Ag₄Cl₅ (space group P1̄, no. 2) was studied in r2SCAN+rVV10, where its V/N equals 22 Å³/atom. HfV₄W (space group F4̄3m, no. 216) was studied in DFT-r2SCAN, where its V/N equals 15 Å³/atom. Within r2SCAN+rVV10, Ta₃Te₄Se₂ (space group P3m1, no. 156) is found to have a V/N of 27 Å³/atom. NaAgCO3 (space group C2/c) was studied in DFT-r2SCAN, where its V/N equals 13 Å³/atom. Within DFT-r2SCAN, GdBiO₂S (space group P3m1, no. 156) is found to have a V/N of 18 Å³/atom. Ca₂InBi₃ (space group C2/c, no. 15) was studied in r2SCAN+rVV10, where its V/N equals 30 Å³/atom. U₂NpHfN₄ (space group P2/m, no. 10) was studied in DFT-r2SCAN, where its V/N equals 14 Å³/atom. Na2BiInI6 (space group R3) was studied in r2SCAN+rVV10, where its V/N equals 40 Å³/atom. Th2CoSi2 (space group C2/m) was studied in DFT-r2SCAN, where its V/N equals 21 Å³/atom. Zr₄CoCu₃ (space group Pmm2, no. 25) was studied in DFT-r2SCAN, where its V/N equals 17 Å³/atom. Within DFT-r2SCAN, Sc₅CoPt₂In₂ (space group P4/mbm, no. 127) is found to have a V/N of 20 Å³/atom. Within DFT-r2SCAN, Zr₁₀RhSnSb₄ (space group I422, no. 97) is found to have a V/N of 22 Å³/atom. YMnF₅ (space group C2/c, no. 15) was studied in r2SCAN+U, where its V/N equals 16 Å³/atom. La3RuGa (space group Pnma) was studied in DFT-r2SCAN, where its V/N equals 28 Å³/atom. LaIrSiN (space group P4/nmm, no. 129) was studied in DFT-r2SCAN, where its V/N equals 17 Å³/atom. Within DFT-r2SCAN, Fe₃Co₄ (space group R3̄m, no. 166) is found to have a V/N of 11 Å³/atom.